Calculated properties

Task: estimate the hybrid DFT (HSE06) result for PbHg2STe2 (space group Imm2) (on the lattice of PbCd2STe2).
Answer: computed bandgap 1.1 eV

Q: What does DFT (r2SCAN) give for Ca3N2 (space group P63/mmc)?
A: The volume is 19 Å3/atom.

Q: What does Stillinger-Weber (force field) give for Hg2Cd3Se4Te (space group Imm2) (remark: without LO-TO splitting)?
A: The ω_max(Γ) is 253 cm⁻¹.

Q: What does DFT (PBEsol) give for Zr4C2PSe (space group P-6m2)?
A: The ΔEf is -1.3 eV/atom.

Task: estimate the GFN1-xTB (tight binding) result for ordered Si0.5Sn0.5 (space group P4122).
Answer: volume 27 Å3/atom

Q: What does hybrid DFT (HSE06) give for Ba2Ni3Sb2O2 (space group I4/mmm) (remark: doubtful)?
A: The total magnetic moment per atom is 0.0 μB/atom.

Task: estimate the PET-OMat-S (machine-learned potential) result for TiNbCo3Al3 (space group Pmm2).
Answer: volume 14 Å3/atom

Q: What does PBEsol+D3(BJ) give for CO2 (space group P42/mnm) (at 2 GPa) (remark: doubtful)?
A: The harmonic mean of the directional hole effective masses is 2.340 m₀.

Q: What does r²SCAN-L give for WAs (space group P4/nmm)?
A: The density of states within about 0.2 eV of the Fermi energy is 0.502 states/eV per atom and the Fermi velocity averaged over the Fermi surface is 6.018 10⁵ m/s.

Q: What does vdW-DF-cx give for Ti3Cu (space group Pm-3m)?
A: The ΔEf is 0.0 eV/atom.

Task: estimate the DFT (PBEsol) result for CrAs2 (chromium diarsenide) (space group P-6m2).
Answer: incompressibility 111 GPa

Q: What does PET-OMAD-S (machine-learned potential) give for Ga2Al3BAs6 (space group Cm)?
A: The wavenumber of the lowest-lying optical phonon at the Brillouin zone centre (negative if imaginary) is 52.33 cm⁻¹.